Formula & Case & Method & Remark & net W growth per cycle at 200 °C [atoms/nm²] \\
\hline
thermal ALD of W on W(110) from WBr5, then CH3OH & doses: 10 Pa for 2 s then 100 Pa for 10 s, with 5 s purges & a mean-field microkinetic model on optB88-vdW//rev-vdW-DF2 (worse than guessing on published processes) & this model missed its lab check; saturation is unsure, as dense layers rebuild the surface; no growth of W; that may be false, as this functional puts deposition too far uphill; the outcome rests on a by-product's vapour pressure, which is very unsure & 0.00 \\